Simulation summary

Calculations on a surface Rh atom (bonded to 9 Rh, and to Co of the adsorbate; level with the adsorbate-free surface's top heavy atom) beside intact adsorbed CoCp2 on Rh(111) (clean surface) (θ = 1.01 nm⁻²) with PBEsol ΔSCF on r²SCAN+rVV10 geometries (remark: its lab check passed, but had no case like this; partly dissociated, with a bond stretched by over 18%; includes a rearrangement of the slab) yield a core-level Rh 3d5/2 binding energy (from the Fermi level, calibrated to one measured line) of 306.97 eV and a core-level Rh 3d5/2 binding-energy shift (relative to the substrate's own line) of -0.25 eV.